Simulation summary

RPBE predicts that atomic O adsorbed on Pt(111), with a quarter layer of O in fcc hollows (2×2) (areal density of adsorbates: 0.94 nm⁻²) (remark: not checked against measurements) has an adsorption energy (negative if bound) of -3.24 eV and an adsorption energy (against half a free O2 molecule) of -0.34 eV.
vdW-DF2 predicts that SiMe2(NMe2)2 adsorbed on bare TiN(100) (non-dissociative adsorption, θ = 0.86 nm⁻²) (remark: the same calculation in r2SCAN+rVV10 missed its lab check) has an adsorption energy (negative if bound) of -0.92 eV.
r2SCAN+rVV10 predicts that C₂H₂/a-HfO₂ with 6.7 surface OH groups per nm² (non-dissociative adsorption, θ = 0.84 nm⁻²) (remark: not checked against measurements; one small patch, and a learned potential made the glass) has an adsorption energy (negative if bound) of -0.58 eV.
ωB97M-V//r2SCAN+rVV10 predicts that Ti(OiPr)4 adsorbed on bare α-Al2O3(0001) (coverage 0.73 per nm², intact) (remark: not checked against measurements) has an adsorption energy (negative if bound) of -5.37 eV.
r2SCAN+rVV10 predicts that adsorbed H₂S on Ge(110):H with every surface Ge site bearing one H (non-dissociative adsorption, θ = 0.74 nm⁻²) (remark: not checked against measurements) has an adsorption energy (negative if bound) of -0.15 eV.
ωB97M-V//r2SCAN+rVV10 predicts that Hf(OiPr)4 adsorbed on amorphous SiO2 with 4.1 F per nm² (non-dissociative adsorption, θ = 0.69 nm⁻²) (remark: not checked against measurements; one small patch, and a learned potential made the glass; counts from the monomer, though the vapour can be largely dimers; the surface is metastable, as it has a lower form) has an adsorption energy (negative if bound) of -1.47 eV.
r2SCAN+rVV10 predicts that CO adsorbed at the bare (110) facet of In₀.₅Ga₀.₅As (non-dissociative adsorption, θ = 0.69 nm⁻²) (remark: this method missed its lab check; the alloy is an ordered stand-in) has an adsorption energy (negative if bound) of -0.45 eV.
RPBE-D3//r2SCAN+rVV10 gives SiPh(OMe)3 adsorbed on amorphous Si2N2O with 1.7 NH2, 3.4 OH and 3.4 NH per nm² (non-dissociative adsorption, θ = 0.85 nm⁻²) (remark: not checked against measurements; one small patch, and a learned potential made the glass; the surface is metastable, as it has a lower form) an adsorption energy (negative if bound) of -1.00 eV.
HSE06-D3//r2SCAN+rVV10 predicts that atomic Br adsorbed on Si(100)-(2×1), with one OH and one H on each dimer, and every OH on the same side of the row (coverage 0.85 per nm²) (remark: not checked against measurements; the program warned about an electronic state; a self-trapped state could be lower; the gap nearly closes, so it's sensitive to the cell and method) has an adsorption energy (negative if bound) of -1.24 eV and an adsorption energy (against half a free Br2 molecule) of -0.09 eV.
rev-vdW-DF2 predicts that MoO2 adsorbed on Mo(110) (remark: this method missed its lab check; some starts fell apart, so it may be short-lived) has an adsorption energy (negative if bound) of -6.36 eV and a formation energy (against Mo(s), H2O(g) and H2(g)) of -2.09 eV.
optB88-vdW//rev-vdW-DF2 gives AlH2(dmap) adsorbed on Al/Ni-terminated NiAl(110) (dmap: 1-dimethylamino-2-propoxide) (remark: the same calculation in rev-vdW-DF2 missed its lab check) an adsorption energy (negative if bound) of -2.17 eV and a formation energy (against Al(s), CH4(g), H2O(g), NH3(g) and H2(g)) of 1.28 eV.
RPBE-D3//r2SCAN+rVV10 predicts that ClF₃ on pristine rutile-type SnO₂(110) (non-dissociative adsorption, θ = 0.78 nm⁻²) (remark: not checked against measurements; depends on the slab's thickness; at best metastable, as a reacted form is lower in r2SCAN+rVV10) has an adsorption energy (negative if bound) of -0.61 eV.
rev-vdW-DF2 predicts that Zn(C₂H₅)₂ adsorbed on Ir(111) already carrying 15.5 Zn adatoms per square nanometre (1.03 nm² surface supercell) (remark: this method missed its lab check on clean surfaces) has an adsorption energy (negative if bound) of -0.46 eV.
vdW-DF2 gives tricarbonyl(1,3-cyclohexadiene)ruthenium adsorbed on bare θ-TaN(0001), ending in Ta (non-dissociative adsorption, θ = 1.12 nm⁻²) (remark: the same calculation in r2SCAN+rVV10 missed its lab check; the surface is metastable, as it has a lower form) an adsorption energy (negative if bound) of -4.88 eV.
HSE06-D3//r2SCAN+rVV10 gives acetylacetone (enol) adsorbed on hydroxylated bixbyite Y2O3(111), with 3.1 bridging OH per nm² (non-dissociative adsorption, θ = 0.52 nm⁻²) (remark: not checked against measurements; at best metastable, as a reacted form is lower in r2SCAN+rVV10) an adsorption energy (negative if bound) of -1.72 eV.
HSE06-D3//r2SCAN+rVV10 gives H₂O₂/fluorinated β-Ga₂O₃(010) (F_t 2.9 nm⁻², F_br 8.7 nm⁻²) (non-dissociative adsorption, θ = 0.73 nm⁻²) (remark: not checked against measurements; the surface is metastable, as it has a lower form; a bond of the surface opens) an adsorption energy (negative if bound) of -1.41 eV.
r2SCAN+rVV10 gives H₂S adsorbed at the bare (111) facet of Cu₂O (non-dissociative adsorption, θ = 0.81 nm⁻²) (remark: not checked against measurements; distant slab atoms move, so it may depend on the cell's size; the surface is metastable, as it has a lower form) an adsorption energy (negative if bound) of -1.27 eV.
r2SCAN+rVV10 gives TiCl₄ on the clean (112̄0) surface of 4H-polytype SiC (non-dissociative adsorption, θ = 0.93 nm⁻²) (remark: this method missed its lab check) an adsorption energy (negative if bound) of -3.03 eV.
rev-vdW-DF2 predicts that CH₃CH(CH₃)OH(ads) on PhEt/Ru(0001) (PhEt coverage 1.3 nm⁻²) (1.59 nm² cell, PhEt: ethylbenzene) (remark: this method missed its lab check on clean surfaces) has an adsorption energy (negative if bound) of -0.79 eV.
r2SCAN+rVV10 gives H₂O₂ on β-Si₃N₄(0001) with 6.0 F and 6.0 NH per nm² (non-dissociative adsorption, θ = 0.67 nm⁻²) (remark: not checked against measurements) an adsorption energy (negative if bound) of -0.59 eV.
rev-vdW-DF2 predicts that H₂O on the mixed cobalt/silicon-terminated CoSi (100) surface (remark: this method missed its lab check) has an adsorption energy (negative if bound) of -0.68 eV.
RPBE-D3//r2SCAN+rVV10 predicts that SiF₄ adsorbed at the bare (101̄0) facet of AlN (non-dissociative adsorption, θ = 1.08 nm⁻²) (remark: not checked against measurements; at best metastable, as a reacted form is lower in r2SCAN+rVV10) has an adsorption energy (negative if bound) of -0.43 eV.
RPBE-D3//r2SCAN+rVV10 predicts that H2Se adsorbed on Si0.5Ge0.5(100)-(2×1), with one H on each dimer atom (coverage 0.82 per nm², intact) (remark: not checked against measurements; one random arrangement of the alloy) has an adsorption energy (negative if bound) of -0.24 eV.
RPBE//rev-vdW-DF2 predicts that Al(CH3CH(CH2)CH3)2I adsorbed on Al-terminated θ-CuAl2(001) (remark: the same calculation in rev-vdW-DF2 missed its lab check) has an adsorption energy (negative if bound) of -0.23 eV and a formation energy (against Al(s), CH4(g), HI(g) and H2(g)) of 5.11 eV.
r2SCAN+rVV10 gives ZnEt2 adsorbed on a free monolayer of MoS2 (coverage 0.72 per nm², intact) (remark: not checked against measurements) an adsorption energy (negative if bound) of -0.51 eV.
HSE06-D3//r2SCAN+rVV10 gives C₂H₄/a-InGaZnO₄ with 6.9 surface OH groups per nm² (non-dissociative adsorption, θ = 0.86 nm⁻²) (remark: not checked against measurements; one small patch, and a learned potential made the glass; the surface is metastable, as it has a lower form; a bond of the surface opens) an adsorption energy (negative if bound) of -0.79 eV.
optB88-vdW//rev-vdW-DF2 gives surface-bound Si₃H₈ on PtSi (011) in the b < a < c axis setting, Si-terminated (remark: the same calculation in rev-vdW-DF2 missed its lab check) an adsorption energy (negative if bound) of -0.59 eV and a formation energy (against SiH4(g) and H2(g)) of -0.40 eV.
rev-vdW-DF2 predicts that a CH₃CCH surface species on tetragonal MoSi₂(110) with Mo and Si in the outermost layer (remark: this method missed its lab check) has an adsorption energy (negative if bound) of -2.97 eV and a formation energy (against CH4(g) and H2(g)) of 1.87 eV.
r2SCAN+rVV10//rev-vdW-DF2 predicts that Al(CH3)F2 adsorbed on W(110) (remark: the same calculation in rev-vdW-DF2 missed its lab check; some starts fell apart, so it may be short-lived) has an adsorption energy (negative if bound) of -2.25 eV and a formation energy (against Al(s), CH4(g), HF(g) and H2(g)) of -4.27 eV.
r2SCAN+rVV10 predicts that Pd(acac)2 adsorbed on bare Cu(111) (coverage 0.67 per nm², intact) (remark: this method missed its lab check) has an adsorption energy (negative if bound) of -1.98 eV.
optB88-vdW gives Cr(CO)₆/C54-TiSi₂(001), clean surface (non-dissociative adsorption, θ = 0.64 nm⁻²) (remark: not checked against measurements; the thin slab distorts; the surface is metastable, as it has a lower form) an adsorption energy (negative if bound) of -2.64 eV.
vdW-DF2 gives MgCp2 adsorbed on bare RuAl(110) (non-dissociative adsorption, θ = 1.00 nm⁻²) (remark: the same calculation in r2SCAN+rVV10 missed its lab check; partly dissociated, with a bond stretched by over 18%; at best metastable, as a reacted form is lower in r2SCAN+rVV10) an adsorption energy (negative if bound) of -0.48 eV.